First-principles data

Task: estimate the ωB97M-V//r2SCAN+rVV10 with a CCSD(T) cluster correction result for the reaction O-H* + SnCl4 → O-SnCl3* + HCl on amorphous SiO2 with 4.1 OH per 100 Å² of surface (1.45 nm² cell) (remark: r2SCAN+rVV10 missed its lab check on barriers; a lower path may exist; one patch of a glass that a learned potential made; the slab has a lower form).
Answer: transition-state energy relative to the separated reactants 0.21 eV